We ran rev-vdW-DF2 on CrPI (space group No. 187) and found that its magnetic moment is 0.81 μB/atom.
When VPtS₄ (space group No. 10) is calculated with PBE+D3(BJ), the V/N is 17.4 A^3/atom.